Computed values

Crystal  Case  Theory  Remark  Result
monolayer SnSe2 on a polar monolayer of α-In2Se3-type Ga2Se3  1×1 on 1×1 cells, the polar layer strained to fit, the polar layer's dipole towards SnSe2, which lies on its fourfold side  rev-vdW-DF2 with spin-orbit coupling  not checked against measurements; rough, as the gap is nearly or fully closed  valence band discontinuity (E<sub>v</sub> of SnSe<sub>2</sub> minus E<sub>v</sub> of the polar layer) -0.654 eV; top of the SnSe<sub>2</sub> valence band referred to the vacuum level under the polar layer -6.875 eV; conduction band offset ΔE<sub>c</sub> (SnSe<sub>2</sub> minus polar layer) -1.144 eV; conduction band minimum of SnSe<sub>2</sub> relative to the vacuum level below the polar layer -6.214 eV
amorphous HfO<sub>2</sub> layer deposited on amorphous InGaZn<sub>4</sub>O<sub>7</sub>  interface ID: 1  r²SCAN  one small model of the interface; the same calculation in HSE06 missed its lab check  ΔE<sub>V</sub>, E<sub>V</sub>(a-InGaZn<sub>4</sub>O<sub>7</sub>) − E<sub>V</sub>(a-HfO<sub>2</sub>) -0.15 eV; CBO, CBM of a-HfO<sub>2</sub> minus CBM of a-InGaZn<sub>4</sub>O<sub>7</sub> 3.28 eV
1L-InSe on polar 1L α-In<sub>2</sub>Se<sub>3</sub>  cells: 1×1 on 1×1, strained to fit: polar layer, polar-layer dipole: away from InSe, contact side: sixfold (CN = 6)  r²SCAN+rVV10  not checked against measurements  valence band discontinuity (E<sub>v</sub> of InSe minus E<sub>v</sub> of the polar layer) 0.485 eV; top of the InSe valence band referred to the vacuum level under the polar layer -4.832 eV
stack of amorphous SiO2 on monolayer MoS2  interface ID: 1  r²SCAN+rVV10  one small model of the interface; the same calculation in HSE06 missed its lab check  valence band offset (VBM of monolayer MoS2 less that of amorphous SiO2) 2.07 eV; conduction band offset (CBM of amorphous SiO2 less that of monolayer MoS2) 2.45 eV
monolayer MoSe2 on a polar monolayer of α-In2Se3-type Ga2Se3  2×2 on √3×√3 cells, rotated by 30°, the polar layer strained to fit, the polar layer's dipole away from MoSe2, which lies on its sixfold side  r²SCAN+rVV10  not checked against measurements  valence band discontinuity (E<sub>v</sub> of MoSe<sub>2</sub> minus E<sub>v</sub> of the polar layer) 0.847 eV; top of the MoSe<sub>2</sub> valence band referred to the vacuum level under the polar layer -4.360 eV; conduction band offset ΔE<sub>c</sub> (MoSe<sub>2</sub> minus polar layer) 0.964 eV; conduction band minimum of MoSe<sub>2</sub> relative to the vacuum level below the polar layer -2.770 eV
a stack of Al2O3 on GaN(0001)  interface 2, the N face, (000-1), of GaN against Al2O3  HISS  one small model of the interface; the same calculation in HSE06 missed its lab check  VBO, GaN relative to a-Al<sub>2</sub>O<sub>3</sub>, E<sub>v</sub>(GaN) − E<sub>v</sub>(a-Al<sub>2</sub>O<sub>3</sub>) 1.71 eV; conduction band step going from GaN up to amorphous Al<sub>2</sub>O<sub>3</sub> 0.74 eV
a stack of HfSiO4 on Si(001)  interface 1, the upper (001) face of Si against HfSiO4  r²SCAN  one small model of the interface; the same calculation in HSE06 missed its lab check  VBM difference, Si minus amorphous HfSiO<sub>4</sub> 2.21 eV; electron barrier height from the Si CBM to the amorphous HfSiO<sub>4</sub> CBM 1.78 eV
stack of SiO2 on Si3N4 (model 2)  interface ID: 2  r²SCAN  one small model of the interface; the same calculation in HSE06 missed its lab check  ΔE<sub>V</sub>, E<sub>V</sub>(a-Si<sub>3</sub>N<sub>4</sub>) − E<sub>V</sub>(a-SiO<sub>2</sub>) 2.38 eV; CBO, CBM of a-SiO<sub>2</sub> minus CBM of a-Si<sub>3</sub>N<sub>4</sub> 0.43 eV
stack of amorphous Al2O3 on β-Ga2O3(-201)  interface ID: 1  r²SCAN  one small model of the interface; the same calculation in HSE06 missed its lab check  valence band offset (VBM of β-Ga2O3 less that of amorphous Al2O3) -0.67 eV; conduction band offset (CBM of amorphous Al2O3 less that of β-Ga2O3) 2.03 eV
In<sub>0.5</sub>Ga<sub>0.5</sub>As coherently strained to InP(001)  interface ID: 2  r²SCAN  the alloy is an ordered stand-in; the same calculation in HSE06 missed its lab check  valence band offset (VBM of In0.5Ga0.5As less that of InP) 0.42 eV
Si(001)/SiO<sub>2</sub>/Al<sub>2</sub>O<sub>3</sub> stack on the silicon substrate  interface 2, the first interface of SiO2 with Al2O3  TASK  one small model of the interface; the same calculation in HSE06 missed its lab check  ΔE<sub>V</sub>, E<sub>V</sub>(a-SiO<sub>2</sub>) − E<sub>V</sub>(a-Al<sub>2</sub>O<sub>3</sub>) -0.54 eV; CBO, CBM of a-Al<sub>2</sub>O<sub>3</sub> minus CBM of a-SiO<sub>2</sub> -1.84 eV
single HfSe<sub>2</sub> sheet on a polar monolayer In<sub>2</sub>S<sub>3</sub> substrate of the α-In<sub>2</sub>Se<sub>3</sub> structure type  1×1 polar layer strained to the 1×1 HfSe<sub>2</sub> lattice, with its polarization and tetrahedrally coordinated side toward the overlayer  rev-vdW-DF2  not checked against measurements  valence band discontinuity (E<sub>v</sub> of HfSe<sub>2</sub> minus E<sub>v</sub> of the polar layer) -0.229 eV; top of the HfSe<sub>2</sub> valence band referred to the vacuum level under the polar layer -7.160 eV; conduction band offset ΔE<sub>c</sub> (HfSe<sub>2</sub> minus polar layer) -0.899 eV; conduction band minimum of HfSe<sub>2</sub> relative to the vacuum level below the polar layer -6.674 eV
a stack of Si3N4 on Si(111)  interface 1  HSE  one small model of the interface; this method missed its lab check  VBM difference, Si minus amorphous Si<sub>3</sub>N<sub>4</sub> 1.49 eV; electron barrier height from the Si CBM to the amorphous Si<sub>3</sub>N<sub>4</sub> CBM 1.82 eV
stack of orthorhombic Hf0.5Zr0.5O2(100) on amorphous Al2O3  interface ID: 1  HSE  one small model of the interface; this method missed its lab check  valence band offset (VBM of orthorhombic Hf0.5Zr0.5O2 less that of amorphous Al2O3) -0.33 eV; conduction band offset (CBM of amorphous Al2O3 less that of orthorhombic Hf0.5Zr0.5O2) 0.20 eV
amorphous Al<sub>2</sub>O<sub>3</sub> layer deposited on amorphous SiO<sub>2</sub>  interface ID: 2  r²SCAN  one small model of the interface; the same calculation in HSE06 missed its lab check  ΔE<sub>V</sub>, E<sub>V</sub>(a-Al<sub>2</sub>O<sub>3</sub>) − E<sub>V</sub>(a-SiO<sub>2</sub>) 0.47 eV; CBO, CBM of a-SiO<sub>2</sub> minus CBM of a-Al<sub>2</sub>O<sub>3</sub> 1.52 eV
a stack of HfO2/SiO2 on Si0.75Ge0.25(001) strained to Si  interface 1, the upper (001) face of Si0.75Ge0.25 against SiO2  TASK  one small model of the interface; the alloy is an ordered stand-in; the same calculation in HSE06 missed its lab check  VBO, Si<sub>0.75</sub>Ge<sub>0.25</sub> relative to a-SiO<sub>2</sub>, E<sub>v</sub>(Si<sub>0.75</sub>Ge<sub>0.25</sub>) − E<sub>v</sub>(a-SiO<sub>2</sub>) 3.99 eV; conduction band step going from Si<sub>0.75</sub>Ge<sub>0.25</sub> up to amorphous SiO<sub>2</sub> 3.67 eV
GeO<sub>2</sub> deposited on Ge(110)  interface ID: 2  r²SCAN  one small model of the interface; the same calculation in HSE06 missed its lab check  VBM difference, Ge minus amorphous GeO<sub>2</sub> 2.74 eV; electron barrier height from the Ge CBM to the amorphous GeO<sub>2</sub> CBM 0.93 eV
monolayer SnS2 on a polar monolayer of α-In2Se3-type Ga2Se3  1×1 on 1×1 cells, the polar layer strained to fit, the polar layer's dipole away from SnS2, which lies on its sixfold side  rev-vdW-DF2  not checked against measurements  valence band discontinuity (E<sub>v</sub> of SnS<sub>2</sub> minus E<sub>v</sub> of the polar layer) -0.955 eV; top of the SnS<sub>2</sub> valence band referred to the vacuum level under the polar layer -5.666 eV; conduction band offset ΔE<sub>c</sub> (SnS<sub>2</sub> minus polar layer) -0.413 eV; conduction band minimum of SnS<sub>2</sub> relative to the vacuum level below the polar layer -4.182 eV
stack of SiO2 on the polar faces of Al0.25Ga0.75N  heterointerface 2, N-polar Al<sub>0.25</sub>Ga<sub>0.75</sub>N(000-1)/SiO<sub>2</sub>  r²SCAN  one small model of the interface; the same calculation in HSE06 missed its lab check  VBO, Al<sub>0.25</sub>Ga<sub>0.75</sub>N relative to a-SiO<sub>2</sub>, E<sub>v</sub>(Al<sub>0.25</sub>Ga<sub>0.75</sub>N) − E<sub>v</sub>(a-SiO<sub>2</sub>) 0.57 eV; conduction band step going from Al<sub>0.25</sub>Ga<sub>0.75</sub>N up to amorphous SiO<sub>2</sub> 2.89 eV
single WSe<sub>2</sub> sheet on a polar monolayer Ga<sub>2</sub>Se<sub>3</sub> substrate of the α-In<sub>2</sub>Se<sub>3</sub> structure type  commensurate 2×2/√3×√3 heterobilayer, twist angle 30°, strain applied to the polar layer, whose dipole points away from WSe<sub>2</sub> on its 6-fold coordinated face  optB86b-vdW  not checked against measurements  valence band discontinuity (E<sub>v</sub> of WSe<sub>2</sub> minus E<sub>v</sub> of the polar layer) 0.776 eV; top of the WSe<sub>2</sub> valence band referred to the vacuum level under the polar layer -4.293 eV; conduction band offset ΔE<sub>c</sub> (WSe<sub>2</sub> minus polar layer) 1.345 eV; conduction band minimum of WSe<sub>2</sub> relative to the vacuum level below the polar layer -2.653 eV
stack of amorphous HfO2 on monolayer WS2  interface ID: 1  HISS  one small model of the interface; the same calculation in HSE06 missed its lab check  valence band offset (VBM of monolayer WS2 less that of amorphous HfO2) 1.71 eV; conduction band offset (CBM of amorphous HfO2 less that of monolayer WS2) 2.49 eV
stack of SiO2 on the polar faces of GaN  heterointerface 2, N-polar GaN(000-1)/SiO<sub>2</sub>  HISS  one small model of the interface; the same calculation in HSE06 missed its lab check  VBO, GaN relative to a-SiO<sub>2</sub>, E<sub>v</sub>(GaN) − E<sub>v</sub>(a-SiO<sub>2</sub>) 1.29 eV; conduction band step going from GaN up to amorphous SiO<sub>2</sub> 3.20 eV
stack of HfO2 on In-terminated InP(001)  interface 1, the upper cation-terminated (001) face of InP against HfO2  HSE  one small model of the interface; this method missed its lab check  VBO, InP relative to a-HfO<sub>2</sub>, E<sub>v</sub>(InP) − E<sub>v</sub>(a-HfO<sub>2</sub>) 1.77 eV; conduction band step going from InP up to amorphous HfO<sub>2</sub> 2.47 eV
single ZrS<sub>2</sub> sheet on a polar monolayer Ga<sub>2</sub>Se<sub>3</sub> substrate of the α-In<sub>2</sub>Se<sub>3</sub> structure type  1×1 polar layer strained to the 1×1 ZrS<sub>2</sub> lattice, with its polarization and tetrahedrally coordinated side toward the overlayer  rev-vdW-DF2  not checked against measurements; rough, as the gap is nearly or fully closed  valence band discontinuity (E<sub>v</sub> of ZrS<sub>2</sub> minus E<sub>v</sub> of the polar layer) -1.141 eV; top of the ZrS<sub>2</sub> valence band referred to the vacuum level under the polar layer -6.967 eV; conduction band offset ΔE<sub>c</sub> (ZrS<sub>2</sub> minus polar layer) -0.966 eV; conduction band minimum of ZrS<sub>2</sub> relative to the vacuum level below the polar layer -5.884 eV
stack of SiO2 on relaxed Si0.25Ge0.75(001)  interface ID: 2  r²SCAN  one small model of the interface; the alloy is an ordered stand-in; the same calculation in HSE06 missed its lab check  VBO, Si<sub>0.25</sub>Ge<sub>0.75</sub> relative to a-SiO<sub>2</sub>, E<sub>v</sub>(Si<sub>0.25</sub>Ge<sub>0.75</sub>) − E<sub>v</sub>(a-SiO<sub>2</sub>) 3.74 eV; conduction band step going from Si<sub>0.25</sub>Ge<sub>0.75</sub> up to amorphous SiO<sub>2</sub> 2.14 eV
stack of nitrided SiO2 on the polar faces of 4H-SiC  interface 2, the C face, (000-1), of 4H-SiC against nitrided SiO2  HSE  one small model of the interface; this method missed its lab check  valence band offset (VBM of 4H-SiC less that of amorphous SiO2) 2.27 eV; conduction band offset (CBM of amorphous SiO2 less that of 4H-SiC) 2.07 eV
a stack of amorphous HfO2 on monolayer WSe2  interface 1  r²SCAN+rVV10  one small model of the interface; the same calculation in HSE06 missed its lab check  valence band offset (VBM of monolayer WSe2 less that of amorphous HfO2) 1.81 eV; conduction band offset (CBM of amorphous HfO2 less that of monolayer WSe2) 1.20 eV